Computed values

NiSi2 (Fm-3m), Ag_{Ni} defect | DFT-r2SCAN | Bader charge of Ag: -0.89 e | magnetic moment of Ag: 0 μB | relaxation volume: 15.7 Å³ | shortest Ag-Si distance: 2.49 Å